Calculated properties

Within r2SCAN+D3(BJ), a neutral S antisite on the Se site (SSe) (site 3 of 4) in Pt2 S2 Se4 Ta1 in Cm (27 atoms/cell) is found to have a mean outward shift of the defect site's first shell of neighbours of 0.001 Å and a largest shift of a host atom of 0.296 Å.
A neutral Rh vacancy (VRh) in Ga1 Rh2 Ta1 in P4/mmm (32 atoms/cell) was studied in SOGGA, where its density of states within about 0.4 eV of the Fermi level equals 0.512 states/eV per atom.
Within HISS, neutral C at an interstitial site (C_i) in P1 Pd6 Sn2 in P31m (27 atoms/cell) is found to have a density of states within about 0.4 eV of the Fermi level of 0.262 states/eV per atom.
Within SCAN, a neutral S-on-Se antisite (site 3 of 3) in Cd6S2Se3Te in Pm (24-atom cell, from the pure elements) (remark: doubtful: it includes the strain energy of another functional's geometry) is found to have a formation energy of -0.10 eV.
S2 Se1 Te1 Tl8 in P-1 was studied in r2SCAN, where its formation energy equals -0.40 eV per atom.
A Zn dopant on a Ni site (ZnNi) (6-fold site) in CaCu5-type LaNi5 (10% Zn substitution) was studied in PBEsol (remark: doubtful: the average over energy may be far from the value at the Fermi level itself, and can even change the other way), where its density of states within about 0.4 eV of the Fermi level equals 1.041 states/eV per atom.
The (001) surface plane of Ag4 Ba1 Zn4 in I4/m (9.1 Å thick) was studied in PET-MAD-S 1.6 (machine-learned potential), where its surface energy equals 0.83 J/m².
The (010) surface plane of Rh5 Sn1 in C2/m (3.9 Å thick) was studied in vdW-DF-cx, where its work function equals 5.11 eV.
Co2 Cu1 Ti2 in P4/mbm was studied in PET-OMat-S (machine-learned potential), where its lowest optical phonon at the zone centre (negative if imaginary) equals 58.61 cm⁻¹.
The (11-20) surface plane of Co1 Mo1 Ru4 in P-6m2 (8.1 Å thick) was studied in PBEsol, where its surface energy equals 3.31 J/m².
Within PBEsol, a neutral O vacancy (VO) (site 1 of 3) in bilayer manganite Sr2LaMn2O7 (48 atoms/cell) is found to have a density of states within about 0.4 eV of the Fermi level of 0.177 states/eV per atom, a spin polarisation near the Fermi level of 33.31 %, a net spin moment of the cell of 29.38 μB and a largest spin moment on one atom of 3.121 μB.
Within PBEsol, Mg1 Rb2 Sn1 Te4 in I-42m is found to have an elastic constant C33 of 46.52 GPa, an elastic constant C44 of 8.99 GPa, a highest zone-centre vibration of the computed cell of 246.8 cm⁻¹, a Poisson's ratio (Hill average) of 0.258, a longitudinal speed of sound in a polycrystal of 2.548 km/s and a transverse speed of sound in a polycrystal of 1.455 km/s.
Within SevenNet-l3i5 (machine-learned potential), the (100) surface plane of La3 Pd1 in Pnma (10.8 Å thick) is found to have a surface energy of 0.52 J/m².
A Zr dopant on a Lu site (ZrLu) (site 2 of 3) in Lu2 Te3 in R-3 (on 1 of 12 sublattice sites) was studied in r2SCAN, where its substitution energy equals 1.71 eV.
Within GAM, the (001) surface plane of Al8 Ti1 in I4/mmm (7.8 Å thick) is found to have a density of states within about 0.2 eV of the Fermi level of 0.631 states/eV per atom.
Zn substituting for Ni (4-fold site) in Sr2PtNi3Ge4 in C222 (1 in 9) was studied in MACE-MPA-0 (machine-learned potential), where its substitution energy equals 0.06 eV.
Within HSE12, a (110) film of Cd2ZnSe3 (about 8 Å thick ({21-30} on the underlying hexagonal axes), with Te for the outermost Se) is found to have an ionization energy of 6.44 eV.
Within rVV10, an atomically thin sheet of Pt1 S6 Sn1 Zr1 in Cm (2 layers thick) is found to have a hole mass (harmonic mean over directions) of 0.429 m_e.
Within r2SCAN+D3(BJ), an atomically thin sheet of Mo1 Nb1 Se3 Te1 in Pmn2_1 (1L) is found to have a formation energy of -0.62 eV per atom.
A neutral native Zr interstitial (Zr_i) in Sn1 Zr2 in Pnma (24-atom cell, Zr-rich growth conditions) was studied in r2SCAN, where its formation energy equals 4.68 eV.
Within PBEsol, F3 N2 O1 Sr6 in C2/m is found to have a lowest optical phonon at the zone centre (negative if imaginary) of 93.90 cm⁻¹.
Cu3 Mo1 Ni3 Ru1 in Pmm2 was studied in PBEsol, where its bulk modulus equals 223 GPa.
An atomically thin sheet of Mo1 S1 Se3 W1 was studied in HISS (remark: doubtful), where its electron affinity equals 3.91 eV.
Within HSE06, the (10-10) surface of Pb3SnS4 in R-3m (3.6 Å film) is found to have a surface energy of 0.37 J/m².